OH-terminated m-ZrO$_2$(001) (7.5 bridging OH nm⁻²), surface Zr atom (bonded to 6 O, and to N of the adsorbate; 1.0 Å below the adsorbate-free surface's top heavy atom) beside the adsorbed product of the step O-H* + O-Hf(NEtMe)3* → (O)2Hf(NEtMe)2* + HNEtMe (earlier: Hf(NEtMe)4 binds at O-H and loses NEtMe as HNEtMe), surface coverage 0.93 nm⁻² by r²SCAN on r²SCAN+rVV10 geometries (remark: the product may have lower forms) -> ground-state Bader charge of Zr 2.64 e, final-state Bader charge of Zr, including the core-hole charge 2.67 e
amorphous HfO$_2$ bearing 6.7 fluorine atoms per square nanometer, Zr atom (bonded to 4 Cl, and to 2 F of the surface) of intact adsorbed ZrCl4, surface coverage 0.84 nm⁻² by r²SCAN on r²SCAN+rVV10 geometries (remark: one small patch, and a learned potential made the glass; the surface is metastable, as it has a lower form; a bond of the surface opens) -> ground-state Bader charge of Zr 2.54 e, final-state Bader charge of Zr, including the core-hole charge 2.48 e, adsorbate's uptake of Bader electrons in response to core ionisation (overstates the charge transfer) 0.30